Computed values

According to DFT (r2SCAN), Pr4Si3S12 (space group R3c, rhombohedral) has a bulk over shear modulus of 2.88, a longitudinal sound speed of 4.65 km/s, a transverse sound speed of 2.27 km/s, a mean sound speed of 2.55 km/s, a Debye temperature of 268 K and a minimum lattice thermal conductivity of 0.64 W/(m K).
At the r²SCAN+U level, K2MnU3O11 (space group R-3c) shows a bulk over shear modulus of 2.29, a longitudinal sound speed of 4.90 km/s, a transverse sound speed of 2.57 km/s, a mean sound speed of 2.88 km/s, a Debye temperature of 350 K and a minimum lattice thermal conductivity of 0.93 W/(m K).
At the r²SCAN+rVV10 level, C5H5NCl2 (space group P2_1/m, monoclinic) shows a bulk over shear modulus of 2.47, a longitudinal sound speed of 3.78 km/s, a transverse sound speed of 1.94 km/s, a mean sound speed of 2.17 km/s, a Debye temperature of 286 K and a minimum lattice thermal conductivity of 0.83 W/(m K).
At the DFT (r2SCAN) level, Sr2PdAg3Ga4 (space group P-4m2) (remark: metallic, and in good metals electrons carry most of the heat) shows a bulk over shear modulus of 3.47, a longitudinal sound speed of 3.61 km/s, a transverse sound speed of 1.65 km/s, a mean sound speed of 1.86 km/s, a Debye temperature of 199 K and a minimum lattice thermal conductivity of 0.50 W/(m K).